DFT results

According to DFT-r2SCAN, ZnCuYLa in No. 99 (using the LaYAuZn cell parameters) has a N(E) within ~0.2 eV of EF of 0.927 states/eV per atom, an average band velocity magnitude at EF of 3.139 10⁵ m/s, a direction-averaged ωp of 3.911 eV, a Drude plasma frequency for light polarized in the basal plane of 4.163 eV, a bare c-axis plasma frequency ωp,c of 3.351 eV and a mean ρ0 × λ over crystal directions of 14.07 10⁻¹⁶ Ω m².
At the PET-MAD-S 1.6 (machine-learned potential) level, VNbC in No. 129 shows a lowest optical phonon frequency at Γ (imaginary shown as negative) of 169.8 cm-1.
According to DFT-r2SCAN, SnLi2Na2O4 in No. 12 (uniaxial [100] strain of +1.5%) has a distance from Sn to its farthest first-shell neighbor of 2.142 Å and an avg. transverse strain εT of -0.203 %.
At the DFT-PBEsol level, GaInSeS in No. 6 shows a CBM effective mass of 0.34 m0.
According to optB86b-vdW, Hf2N2AtBr in No. 15 (remark: doubtful: it includes the strain energy of another functional's geometry) has a HfNAt–HfNBr mixing energy (Pmmn endmembers as reference) of -3.793 meV/atom.
At the PET-OMat-S (machine-learned potential) level, SnCo8 in No. 139 shows a V/N of 11.8 Å3/atom.
At the DFT-HSE06 level, Ag3CrTe4 in No. 215 (remark: without LO-TO splitting) shows an ω_max(Γ) of 219 cm-1.
At the DFT-r2SCAN level, Ga4Ta4ScHf3 in No. 107 shows a calculated bandgap energy of 0.00 eV.
At the HSE06+D3(BJ) level, C2F6S in No. 11 (at a pressure of 3 GPa) shows a lowest optical phonon frequency at Γ (imaginary shown as negative) of 33.70 cm-1.
At the SG4 level, Be2Zn2TeS3 in Pm shows a CBM effective mass of 0.32 m0.
At the HSE12s level, Bi2Ba3 in No. 164 (remark: without LO-TO splitting) shows an ω_max(Γ) of 95 cm-1.
According to DFT-HSE06, GaCuPdIr in No. 216 ((001)-plane biaxial strain: +2%, cell clamped out of plane) has a lowest optical phonon frequency at Γ (imaginary shown as negative) of 132.2 cm-1.
At the DFT (LDA) level, TlScCdF6 in P312 (on the lattice of CsScCdF6) shows a calculated minimum direct band gap of 4.422 eV.
At the rev-vdW-DF2+U level, ZnHg2Be3Se6 in No. 156 shows a calculated bandgap energy of 0.00 eV.
At the r²SCAN+SOC level, AlTi2Mo in No. 225 (using the MoMn2Al cell parameters) shows a N(E) within ~0.2 eV of EF of 0.644 states/eV per atom.
According to rVV10, Pb3GeSe8 in No. 10 has an enthalpy of formation of -0.11 eV/atom.
According to DFT-HSE06, CsGeSbCl6 in No. 149 (using the CsGeSbBr6 cell parameters) has a calculated minimum direct band gap of 3.616 eV.
According to r²SCAN+rVV10, GaInSTe in No. 164 ((0001)-plane biaxial strain: -1.5%, cell clamped out of plane) (remark: doubtful: the gap is so narrow that the bands may be crossed or inverted) has a calculated minimum direct band gap of 0.057 eV.
At the PET-OMAD-S (machine-learned potential) level, BAl3P3As in No. 25 shows a Debye temperature ΘD from the average sound velocity of 505.8 K.
According to DFT-r2SCAN, Ir3Ge in No. 140 (remark: without LO-TO splitting) has an ω_max(Γ) of 292 cm-1.
According to DFT-PBEsol, Sc2SeTe in No. 160 has an elastic constant C13 of 60.15 GPa, an elastic constant C33 of 146.4 GPa, an elastic constant C44 of 55.63 GPa, a direction-averaged ωp of 2.665 eV, a Drude plasma frequency for light polarized in the basal plane of 2.898 eV and a bare c-axis plasma frequency ωp,c of 2.124 eV.
At the DFT-r2SCAN level, Ag2Ba2O3 in No. 12 shows a theoretical density of 5.616 g cm⁻³, a ⟨dNN⟩ of 2.159 Å, an a-axis length of 13.94 Å, a lattice constant b of 4.022 Å, a cell parameter along the c axis of 6.007 Å and a conventional unit cell angle β of 109.0 deg.
According to DFT-HSE06, GaCoOsTi in No. 216 has a polycrystalline longitudinal elastic wave velocity vl of 6.043 km/s, a polycrystalline transverse sound velocity of 3.458 km/s and a Debye temperature ΘD from the average sound velocity of 484.8 K.
At the SevenNet-l3i5 (machine-learned potential) level, TiCdCu2S2Se2 in No. 42 (remark: without LO-TO splitting) shows an ω_max(Γ) of 383 cm-1.
According to HSE06+D3(BJ), SnTi2Se6 in No. 164 (using the Hf2SnSe6 cell parameters) has a calculated minimum direct band gap of 0.750 eV.
According to HISS, AlHf2N3 in No. 71 has a N(E) within ~0.2 eV of EF of 0.185 states/eV per atom.
At the SevenNet-0 (machine-learned potential) level, ZnHg3STe3 in No. 160 ((11-20) biaxial strain, ε = -1.2%) (remark: without LO-TO splitting) shows an ω_max(Γ) of 244 cm-1.
According to DFT (LDA), TiZrBa2N4 in No. 99 (remark: doubtful) has an average ε∞ of 8.856 and a directionally averaged long-wavelength refractive index of 2.976.
At the HISS level, YNaSSe in No. 160 shows a lowest optical phonon frequency at Γ (imaginary shown as negative) of 121.9 cm-1.
At the DFT (LDA) level, MoVTa2C4 in No. 160 shows a N(E) within ~0.2 eV of EF of 0.420 states/eV per atom.
At the DFT-PBEsol level, hexagonal HfB2 shows a N(E) within ~0.2 eV of EF of 0.094 states/eV per atom.
At the DFT-HSE06 level, ZnGa in R-3m shows a N(E) within ~0.2 eV of EF of 0.246 states/eV per atom and an average band velocity magnitude at EF of 15.74 10⁵ m/s.